Simulation summary

nickel monosilicide (NiSi) (space group Pnma, No. 62), As on one Si site paired with F displaced from the center of a second, vacant Si site, MnP type structure, 96-site supercell by r²SCAN => As-F distance (in the most stable configuration found) 3.00 Å